Computed values

When BH3 adsorbed on fluorinated α-Al2O3(0001), with 15.3 bridging F per nm² (coverage 0.73 per nm², intact) is calculated with r2SCAN+rVV10, the shortest nonbonded distance from adsorbate B to surface F is 2.31 Å and the largest change in B-H bond length on adsorption is 0.002 Å.
When an In atom (bonded to 5 O at 2.08 to 2.19 Å) in amorphous indium gallium zinc oxide with an atomic ratio of In:Ga:Zn = 3:1:2 (defect-free, melt-quenched sample 6) is calculated with r2SCAN with semicore states (remark: such values missed their lab check, which had only other elements; a learned potential made the glass), the quadrupole coupling C_Q of ¹¹⁵In is 144 MHz.
We ran DFT (r2SCAN) on the F_O substitution in the W(110)/amorphous SiO2/W(110) sandwich containing 1.8 extra O per nm² (amorphous SiO2 region, 9.6 Å away from the last atomic plane of the electrode at interface 1, bonded to 2×Si, 8.8×10¹³ cm⁻²) (remark: one site in one model; the defect moves or rebonds away from this site) and found that its charge state at the electrode's Fermi level is 0.00 e, its number of Bader electrons that the electrode gains from the defect is 0.00, its Bader charge of the F atom is -0.88 e and its length of the F atom's shortest bond, to Si is 1.59 Å.
We ran PBE0-D3(BJ)//ωB97X-D3(BJ) on the gas-phase dissociative electron attachment e⁻ + Zr(NEtMe)4 → Zr(NEtMe)3⁻ + NEtMe (remark: not checked against measurements) and found that its thermochemical threshold energy at 0 K is 3.60 eV.
When a Zn atom (bonded to 4 O at 1.96 to 2.17 Å) in non-crystalline In-Zn oxide of metal composition In:Zn = 1:3 (defect-free, melt-quenched sample 1) is calculated with DFT (r2SCAN) (remark: such values missed their lab check; a learned potential made the glass), the quadrupole coupling C_Q of ⁶⁷Zn is 45.0 MHz and the field-gradient asymmetry η is 0.33.
When the gas-phase dissociative ionization e⁻ + GaHI2 → GaHI⁺ + I + 2 e⁻ is calculated with PBE0-D3(BJ)//ωB97X-D3(BJ) (remark: not checked against measurements), the thermochemical threshold energy at 0 K is 10.25 eV.
When gaseous SiMe4 (name: tetramethylsilane) is calculated with binary-encounter-Bethe (BEB) theory on Hartree-Fock orbitals with an ωB97M-V threshold (remark: not checked against measurements), the total electron-impact ionization cross section at 100 eV is 14.9 Å², the total electron-impact ionization cross section at 200 eV is 11.5 Å², the total electron-impact ionization cross section at 500 eV is 6.63 Å² and the total electron-impact ionization cross section at 1000 eV is 3.98 Å².
We ran r2SCAN-D4//PBE0-D3(BJ) on the gas-phase reaction Si(iBu)(OMe)3 → SiH(OMe)3 + Me2C=CH2 (remark: not checked against measurements) and found that its activation enthalpy at 298 K (one step) is 279.8 kJ/mol.
When an O atom (bonded to 2 Ga and 1 Zn; 2.53 Å from the defect) at an O vacancy holding two H (charge +2; as one H on metal and a hydroxyl; the missing O was bonded to 3 Ga; nearest metals Ga at 1.6 Å, Ga at 2.0 Å, Ga at 2.3 Å, Zn at 3.1 Å and Ga at 3.2 Å) in non-crystalline Ga-Zn oxide of metal composition Ga:Zn = 2:1 is calculated with DFT (r2SCAN) (remark: not checked against measurements; a learned potential made the glass; without the cell's charged background, about 0.2 eV higher per unit of positive charge; with the core hole its sign may differ), the initial-state O 1s binding-energy shift (relative to its element's mean in the defect-free film) is 0.22 eV and the initial-state O 1s binding-energy shift (relative to the same atom without the defect) is 0.14 eV.
We ran DFT (r2SCAN) on a Zn atom (neighbours O at 1.93, 1.94, 2.11 and 2.17 Å; H at 2.05 Å; nearest metal Zn at 2.87 Å; 2.05 Å from the defect) at interstitial H (charge 0; as H on metal; nearest metals Zn at 1.7 Å, Zn at 1.8 Å, Zn at 2.1 Å, Zn at 3.5 Å and Ga at 3.5 Å) in amorphous indium gallium zinc oxide with an atomic ratio of In:Ga:Zn = 2:1:3 (remark: a learned potential made the glass; the structure isn't a minimum in HSE06; the isotropic part lacks core polarization; this form is never the stable one in HSE06) and found that its isotropic ⁶⁷Zn hyperfine coupling is -11.5 MHz, its principal ⁶⁷Zn hyperfine value (smallest in size) is -6.3 MHz, its principal ⁶⁷Zn hyperfine value (middle in size) is -13.4 MHz and its principal ⁶⁷Zn hyperfine value (largest in size) is -14.7 MHz.
When a Zn atom (neighbours O at 1.98, 2.01 and 2.02 Å; H at 1.69 Å; nearest metal Zn at 2.79 Å; 1.68 Å from the defect) at an O vacancy holding one H (charge -1; as H on metal; the missing O was bonded to 4 Zn; nearest metals Zn at 1.8 Å, Zn at 1.9 Å, Zn at 2.1 Å, Zn at 2.7 Å and Zn at 3.1 Å) in non-crystalline In-Zn oxide of metal composition In:Zn = 1:5 is calculated with LAK on r2SCAN geometries (remark: such values missed their lab check; a learned potential made the glass; it may ionize in a larger cell; metals trap two of the electrons, and in HSE06 such forms are almost never as stable as charge +1), the quadrupole coupling C_Q of ⁶⁷Zn is 14.0 MHz and the field-gradient asymmetry η is 0.38.
When a fluorine substitutional on oxygen next to a silicon vacancy defect in α-quartz O2Si (charge -1, C1 symmetry, local vibrational mode: the 2nd highest of 2, mainly a stretch of Si-F, in a phonon gap) is calculated with PBEsol at r2SCAN's lattice (remark: its lab check passed, but had no case like this), the harmonic wavenumber is 937 cm-1.